DFT results

oxygen vacancy near the GeO2/Ge(001) interface, 0.1 Å into the amorphous GeO2 from interface 2, at a site bonded to 2 Ge
functional: HISS
remark: one site in one model; shallow levels aren't counted
stable charge state throughout the Ge band gap: 0.00 e